Calculated properties

r²SCAN run on HfTi2Zn intermetallic in P4/mmm, No. 123 finished: hafnium 5d occupation number per atom = 3.5, centre of gravity of the occupied Hf 5d states with respect to the Fermi energy = -1.54 eV, titanium 3d occupation number per atom = 3.0, centre of gravity of the occupied Ti 3d states with respect to the Fermi energy = -1.09 eV, zinc 3d occupation number per atom = 9.9, centre of gravity of the occupied Zn 3d states with respect to the Fermi energy = -6.91 eV